ordered SbIn₀.₅Ga₀.₅S₃ [R3, rhombohedral]
functional: DFT-r2SCAN
mean electronic relative permittivity: 9.610
long-wavelength refractive index (mean over directions): 3.100

PbMg₃TeSSe₂ [Cm, monoclinic]
functional: DFT-PBEsol
mean electronic relative permittivity: 6.494
long-wavelength refractive index (mean over directions): 2.548

Mg4Bi2AsPO12 [Amm2]
functional: r2SCAN+D3(BJ)
mean electronic relative permittivity: 3.375
long-wavelength refractive index (mean over directions): 1.837

BeZnCd₂SeTe₃ [Amm2, orthorhombic]
functional: DFT-r2SCAN
remark: doubtful
mean electronic relative permittivity: 7.252
long-wavelength refractive index (mean over directions): 2.693

CaMg5P4 [P-3m1], +1.6% biaxial strain in the (0001) plane
functional: r2SCAN+D3(BJ)-ATM
mean electronic relative permittivity: 7.461
long-wavelength refractive index (mean over directions): 2.732
birefringence (extraordinary less ordinary index): 0.065

ordered Cs₀.₅Rb₀.₅Sr₀.₅Ca₀.₅As [Pmm2, orthorhombic]
functional: SOGGA
remark: doubtful
mean electronic relative permittivity: 6.302
long-wavelength refractive index (mean over directions): 2.510

NaLa₂TaSO₅ [Pc, monoclinic]
functional: DFT-PBEsol
mean electronic relative permittivity: 4.731
long-wavelength refractive index (mean over directions): 2.175

LaNbSe4 [I41/a]
functional: DFT-r2SCAN
remark: doubtful
mean electronic relative permittivity: 9.091
long-wavelength refractive index (mean over directions): 3.015

Li8PoTe3 [Pm-3m]
functional: DFT-PBEsol
mean electronic relative permittivity: 5.273
long-wavelength refractive index (mean over directions): 2.296
birefringence (extraordinary less ordinary index): 0.000

beta-BaZrP₂O₈
functional: LDA+U
mean electronic relative permittivity: 3.132
long-wavelength refractive index (mean over directions): 1.770
birefringence (extraordinary less ordinary index): -0.008

Li₆Cl₂IBr₃ [P1, triclinic]
functional: DFT-PBEsol
mean electronic relative permittivity: 2.863
long-wavelength refractive index (mean over directions): 1.692

Cs₂K₂GaI₅ [C2, monoclinic]
functional: DFT-PBEsol
mean electronic relative permittivity: 3.413
long-wavelength refractive index (mean over directions): 1.847

Mg2CdZnSe2S2 [C2]
functional: DFT-r2SCAN
mean electronic relative permittivity: 4.891
long-wavelength refractive index (mean over directions): 2.211

CdCN₂ [R3̄m, rhombohedral], -1% biaxial strain in the (0001) plane
functional: DFT (LDA)
mean electronic relative permittivity: 4.599
long-wavelength refractive index (mean over directions): 2.144
birefringence (extraordinary less ordinary index): 0.738

CdSnO₃ [P2₁/m, monoclinic]
functional: AK13
mean electronic relative permittivity: 3.588
long-wavelength refractive index (mean over directions): 1.894

Li₂AcAlSe₃S [Cm, monoclinic]
functional: DFT-PBEsol
mean electronic relative permittivity: 6.338
long-wavelength refractive index (mean over directions): 2.517

Cu3In2ScO6 [C2/m]
functional: DFT-PBEsol
remark: doubtful
mean electronic relative permittivity: 5.720
long-wavelength refractive index (mean over directions): 2.392

cubic Rb₂TeI₆
functional: EV93
mean electronic relative permittivity: 4.782
long-wavelength refractive index (mean over directions): 2.187
birefringence (extraordinary less ordinary index): 0.000

BaPbO3 [R-3]
functional: AK13
mean electronic relative permittivity: 4.268
long-wavelength refractive index (mean over directions): 2.066
birefringence (extraordinary less ordinary index): -0.177

CuCd₂AlS₄ [I4̄, tetragonal]
functional: DFT-PBEsol
remark: doubtful
mean electronic relative permittivity: 6.905
long-wavelength refractive index (mean over directions): 2.628

SrSiAsP [I2₁2₁2₁, orthorhombic]
functional: DFT (LDA)
remark: doubtful
mean electronic relative permittivity: 10.54
long-wavelength refractive index (mean over directions): 3.247

ordered ZnS₀.₂₅Se₀.₅Te₀.₂₅ [I4̄2m, tetragonal], -3% uniaxial strain along [001]
functional: DFT-PBEsol
remark: doubtful
mean electronic relative permittivity: 7.603
long-wavelength refractive index (mean over directions): 2.757

LiTlS [P3m1, trigonal]
functional: AM05
mean electronic relative permittivity: 6.483
long-wavelength refractive index (mean over directions): 2.546
birefringence (extraordinary less ordinary index): -0.014

ordered Mg₀.₅Cd₀.₂₅Zn₀.₂₅Te₀.₅Se₀.₅ [Pmm2, orthorhombic]
functional: DFT-r2SCAN
mean electronic relative permittivity: 5.757
long-wavelength refractive index (mean over directions): 2.399